Simulation summary

Within r2SCAN ΔSCF on r2SCAN+rVV10 geometries, a surface Al atom (bonded to 5 O; 0.6 Å below the adsorbate-free surface's top heavy atom) beside reacted Ta(NMe2)5 (split into C8H24N4Ta (on Al and O) and C2H6N (on Al)) on clean α-Al₂O₃(0001) (surface concentration Γ = 0.73 nm⁻²) (remark: its lab check passed, but had no case like this; other products may be lower) is found to have an Al 2p3/2 chemical shift referenced to the substrate's own Al 2p3/2 line of -0.52 eV, a ΔBE_initial(Al 2p3/2) vs. substrate peak of -0.64 eV and a final-state (screening) contribution to the Al 2p3/2 binding energy shift from the substrate line of 0.12 eV.